[PBEsol] Pd3PtSe4S4 (P-1), (001)-plane biaxial strain: +3%: distance from S to its farthest first-shell neighbor = 2.434 angstrom, (001) out-of-plane strain = -8.441 %
[LDA] Sc2BiAlO6 (P-6m2) (remark: doubtful: it includes the strain energy of another functional's geometry): formation energy per atom = -2.77 eV/atom
[vdW-DF-cx] AuLiZn2 (Fm-3m): K0 = 93 GPa
[PET-MAD-S 1.6 (machine-learned potential)] orthorhombic zinc silicon nitride, (010)-plane biaxial strain: +2%: strain energy Es = 10.41 meV/atom, average in-plane stress (tensile positive) = 7.928 GPa
[PET-OMat-S (machine-learned potential)] Mo4Cr2CN (P-3m1): formation energy per atom = 0.14 eV/atom
[GW (G0W0 from PBE)] ScAlN2 (P4/mmm): calculated energy gap = 1.74 eV
[PBEsol] Pb2InN (Cmcm): density of states within about 0.2 eV of the Fermi energy = 0.433 states/eV per atom
[LAK] B2 nickel monoaluminide: density of states within about 0.2 eV of the Fermi energy = 0.433 states/eV per atom, ⟨vF⟩ = 7.039 10⁵ m/s
[LDA] Li2BiNbO6 (R3), +1.5% axial strain along [0001] at fixed cross-section: conduction-band effective mass = 0.76 mₑ
[PBEsol] Mn6SSe4Te (P3m1), in the unit cell of Zn6SSe4Te: net magnetic moment μ = 2.27 Bohr magnetons per atom
[rev-vdW-DF2] SnMgS2 (P-6m2): conduction-band effective mass = 0.25 mₑ
[PBE] Co4Al3Si (R3), +1.6% biaxial strain in the (0001) plane: volume = 12.1 Å³/atom
[LDA] W4S3Se5 (P3m1), +2% biaxial strain in the (0001) plane: conduction-band effective mass = 0.48 mₑ
[r²SCAN] Co3Ni2Si10 (C2/m), +4.5% shear strain between [100] and [010]: density of states within about 0.4 eV of the Fermi energy = 0.195 states/eV per atom, strain energy Es = 4.535 meV/atom, stress in shear = 2.700 GPa
[PBE] HfMoN2 (P-6m2), (0001)-plane biaxial strain: -1%: volume = 10.8 Å³/atom
[PBE] Mg3Hg2ZnTe6 (P3m1) (remark: doubtful): calculated energy gap = 0.53 eV